First-principles data

| formula | space group | system | method | result |
|---|---|---|---|---|
| Mg2SiO4 | Fd-3m | P on Si's site, in the growth that favours it most | r2SCAN with HSE06 band edges | E$_{form}$ at the VBM (q = +1) -3.13 eV; E$_{form}$ at the VBM (q = -1) 9.33 eV |
| Y2FeAl3 | R-3m | - | r²SCAN | μ_Y -0.05 Bohr magnetons |
| Zr6AuTe2 | P-62m | 197Au Mössbauer spectrum | r²SCAN | quadrupole splitting (QS) at the Au site -0.80 mm/s; V$_{zz}$(Au) -7.59 ×10²¹ V/m²; Au-site field-gradient asymmetry parameter 0.00 |
| Na2AuAsI6 | R3 | 197Au Mössbauer spectrum | r2SCAN+rVV10 | quadrupole splitting (QS) at the Au site 4.31 mm/s; V$_{zz}$(Au) 40.6 ×10²¹ V/m²; Au-site field-gradient asymmetry parameter 0.00 |
| CrK$_{3}$O$_{4}$ | Fmm2 | - | r2SCAN+U | √⟨u_a²⟩ of O at 298 K 0.127 Å; rms vibrational amplitude of O in the b direction at 298 K 0.120 Å; u$_{rms}$,∥c(O, 298 K) 0.139 Å |
| Ba4Te3 | R-3m | - | r2SCAN+rVV10 | magnetic moment per atom 0.0 μB per atom |
| ruthenarsenite (RuAs) | - | - | r²SCAN | maximum spin wave speed c$_{max}$ 110 km/s |
| InCdAu$_{4}$Y$_{2}$ | P4/mmm | 197Au Mössbauer spectrum | r²SCAN | quadrupole splitting (QS) at the Au site 0.19 mm/s; V$_{zz}$(Au) 1.60 ×10²¹ V/m²; Au-site field-gradient asymmetry parameter 0.84 |
| FrRbTe5 | Cm | - | r2SCAN+rVV10 shifted to the HSE06 gap | 589 nm absorption coefficient due to k-conserving transitions 26 per μm |
| CuLaSi | P6$_{3}$/mmc | holes | HSE06 with spin–orbit coupling | thermoelectric power (TEP) at 300 K with doping of 1e+21 per cubic centimetre -6 μV K⁻¹ |
| Mn$_{5}$LaSr$_{4}$O$_{15}$ | C2/m | - | r2SCAN+U shifted to the HSE06 gap | 589 nm absorption coefficient due to k-conserving transitions 23 per μm |
| SnCdCu$_{2}$Te$_{2}$Se$_{2}$ | Fmm2 | - | r2SCAN+rVV10 | per-axis rms displacement of Cu atoms from equilibrium at 298 K 0.144 Å; per-axis rms displacement of Cd atoms from equilibrium at 298 K 0.138 Å; per-axis rms displacement of Sn atoms from equilibrium at 298 K 0.109 Å; per-axis rms displacement of Te atoms from equilibrium at 298 K 0.115 Å; per-axis rms displacement of Se atoms from equilibrium at 298 K 0.114 Å |